formation of [Ru(C₂H₃O₂)(OH)₃(H₂O)₂] and H₂O from [Ru(OH)₄(H₂O)₂] and C₂H₄O₂ in aqueous solution, ligand, in any protonation state: acetate | r2SCAN-D4/SMD//B3LYP-D4 with no outer waters (remark: not checked against measurements, and ωB97M-V/SMD's mean absolute error on binding constants is 9.3 log units) | logarithmic equilibrium constant log K at 25 °C 5.3
GaSb (gallium(III) antimonide) (space group F4̄3m), interstitial Cu at the Ga core of the 30° Shockley partial, Burgers vector 1/6⟨112⟩, line along ⟨110⟩, glide plane (111), core structure: glide set, with its core atoms paired along the line, one defect per 17.3 Å of line | r2SCAN | distance between Cu and its closest neighboring atom at the core, charge +1 2.49 Å | net atomic charge of Cu at the dislocation core from Löwdin population analysis, charge state +1 0.77 e | distance from the dislocation core center to the most stable site, q = +1 1.7 Å | excess Voronoi volume of its most stable site in the clean dislocation core, for charge state +1 2.7 %
Al1 Ga3 P4 (space group P4̄3m), arsenic dopant on a phosphorus site (As(P)), an ordered alloy | DD-RSH-CAM | only thermodynamically stable charge state 0.00 e
F-terminated amorphous HfO₂ (6.7 F nm⁻²), F atom (bonded to Hf of the surface) of reacted ClF3 (split into ClF2 (on Hf) and F (on Hf)), coverage 0.84 per nm² | HSE06 ΔSCF on r2SCAN+rVV10 geometries (remark: not checked against measurements; one small patch, and a learned potential made the glass; the surface is metastable, as it has a lower form; other products may be lower) | ΔBE F 1s vs. gaseous ClF₃ reference averaged over 3 F atoms bonded to Cl -3.47 eV
clean Mo(110) surface, band of the bend of CH bonded to two C and two Mo (mixed with the skeletal bend at CH bonded to two C and two Mo; the 7th highest in wavenumber of 7 such; 3 modes per cell) at the reacting site after the step RuCp2 → Ru(C5H5)* + C5H5*, 1.1 nm² cell | r2SCAN+rVV10 (remark: such values missed their lab check in r2SCAN+rVV10; the product may have lower forms) | ω_harm (lowest mode of the band) 729 cm-1 | highest harmonic frequency in the band 765 cm-1
amorphous multicomponent oxide with In, Ga and Zn cations in a mole ratio of 3:1:2, H atom (neighbours In at 1.79 Å (which has 4 O), Zn at 2.12 Å (4 O); nearest O at 2.37 and 2.58 Å) at an O vacancy with one H 2.7 Å away (charge 0; as H on metal; the missing O was bonded to 1 In, 1 Ga and 2 Zn; the metals nearest to the vacant site are Ga at 1.7 Å, In at 2.0 Å, Zn at 2.8 Å, Zn at 3.0 Å and Zn at 3.0 Å) | LAK on r2SCAN geometries (remark: a learned potential made the glass; it may ionize in a larger cell; this form is never the stable one in HSE06) | N_s↑ − N_s↓ in the atom's PAW sphere 0.026 electrons
α-aluminum(III) oxide, cobalt dopant on an aluminum site (Co(Al)), net spin 1 μB at charge +1 and 0 μB at charge 0 | r2SCAN + one-dimensional multiphonon theory with HSE06 coupling (remark: such values missed their lab check badly, and real capture can be far faster) | direct multiphonon hole capture cross-section at 300 K, charge state 0 1.5e-15 cm²
Zr_Ge-doped rutile-type GeO₂ (P42/mnm) at 4.17% Ge-site occupancy (1.5×10^21 cm^-3), periodic array of neutral dopants, at the undoped r2SCAN lattice, no spin-orbit coupling | HSE06 on r2SCAN geometries (remark: not checked against measurements) | mean energy of the third-lowest Zr d level in the conduction band (above the valence band edge) 6.88 eV | bottom of the third-lowest Zr d level in the conduction band (above the valence band edge) 6.81 eV | top of the third-lowest Zr d level in the conduction band (above the valence band edge) 6.93 eV | filling of the third-lowest Zr d level in the conduction band 0.0 % | share on Zr of the third-lowest Zr d level in the conduction band 76 %
Si(100)-(2×1), with one H on each dimer atom, band of the skeletal bend at C bonded to three C and N (mixed with the motion of the slab's own bonds; the lower in wavenumber of 2 such; 3 modes per cell) at the reacting site after the step Si-H* + Mo(NtBu)2(NMe2)2 → Si-Mo(NtBu)2(NMe2)* + HNMe2, 1.2 nm² cell | rev-vdW-DF2 (remark: not checked against measurements; the product may have lower forms) | IR intensity per cell with the field normal to the surface 0.2 km/mol
fluorine incorporated in place of oxygen in the amorphous Ga₂O₃ network, at an O site originally bonded to Ga at 1.85 Å, Ga at 1.85 Å, Ga at 1.96 Å | r2SCAN (remark: a learned potential made the glass; not checked against measurements; one site in one model) | Fermi level, counted upwards from the conduction band minimum, at which the ion takes two electrons and parts into a neutral O vacancy and a distant ion (charge +1) 0.25 eV
amorphous multicomponent oxide with In, Ga and Zn cations in a mole ratio of 1:3:6, Zn atom (bonded to 4 O; 3.79 Å from the defect) at an O vacancy holding one H (charge -1; as H on metal; the missing O was bonded to 1 In, 1 Ga and 2 Zn; nearest metals Zn at 1.9 Å, Zn at 2.0 Å, Ga at 2.0 Å, In at 2.2 Å and Zn at 2.8 Å) | r2SCAN (remark: not checked against measurements; a learned potential made the glass; it may ionize in a larger cell; metals trap two of the electrons, and in HSE06 such forms are almost never as stable as charge +1; without the cell's charged background, about 0.2 eV higher per unit of positive charge; with the core hole its sign may differ) | Zn 1s binding energy shift in the initial-state approximation, relative to the Zn mean in the pristine film -0.16 eV | initial-state Zn 1s core-level binding energy shift relative to the same atom in the defect-free structure -0.14 eV
amorphous multicomponent oxide with In, Ga and Zn cations in a mole ratio of 1:2:1, O atom (bonded to 2 In and 2 Ga; 2.92 Å from the defect) at an O vacancy with one H 2.4 Å away (charge -1; as H on metal; the missing O was bonded to 3 Ga; the metals nearest to the vacant site are Ga at 1.4 Å, Zn at 2.0 Å, Ga at 2.3 Å, Zn at 3.0 Å and Ga at 3.2 Å) | r2SCAN (remark: not checked against measurements; a learned potential made the glass; metals trap two of the electrons, and in HSE06 such forms are almost never as stable as charge +1; without the cell's charged background, about 0.2 eV higher per unit of positive charge; with the core hole its sign may differ) | O 1s binding energy shift in the initial-state approximation, relative to the O mean in the pristine film 0.33 eV | initial-state O 1s core-level binding energy shift relative to the same atom in the defect-free structure -0.27 eV
freestanding (100)-oriented nonpolar Pbcn Hf₀.₅Zr₀.₅O₂ thin film with a thickness of 6 cation layers, indexed on a 4.9 × 5.7 × 5.2 Å cell, Hf and Zr in alternate planes, with 1 × (O replaced by NH) on each face per 30 Å² cell | PBEsol on r2SCAN+rVV10 geometries (remark: not checked against measurements; it may have no barrier to the lower form; sensitive to the arrangement of H; only metastable) | absolute difference in E_vac between the top and bottom surfaces 0.00 eV
Pd_3 cluster on the clean TiC(100) surface, unreacted with the surface | PBEsol (remark: the same calculation in r2SCAN+rVV10 missed its lab check) | heaped or upright minus flat-lying energy difference 1.84 eV
TiB2 (space group P6/mmm), AlB2-type structure, in tension along [0001], other stresses relaxed | r2SCAN | minimum eigenvalue of the acoustic tensor at 17.5% tensile strain 99.9 GPa | minimum eigenvalue of the acoustic tensor at 25% tensile strain 60.4 GPa
V₂N (divanadium nitride) (space group P3̄1m), palladium dopant on a nitrogen site (Pd(N)), the lowest of the inequivalent sites, rich limits set by the pure elements or spontaneous vacancies, ignoring other compounds | r2SCAN (remark: not checked against measurements) | heat of solution of bulk palladium at the V-rich limit 3.69 eV | heat of solution of bulk palladium at the N-rich limit 6.98 eV